According to r2SCAN+U+rVV10, ordered Na0.4Li0.6FeO2 (space group Pmmn) has a magnetic moment of 0.00 μ_B/atom.
At the r2SCAN+rVV10 level, Mg3Sc6Hf2Te16 (space group C2/m) shows a magnetic moment of 0.00 μ_B/atom.
At the r2SCAN+rVV10 level, In2SbAs (space group I-42d) shows a magnetic moment of 0.00 μ_B/atom.
According to r2SCAN, Al2SiO2N2 (space group P4122) has a magnetic moment of 0.00 μ_B/atom.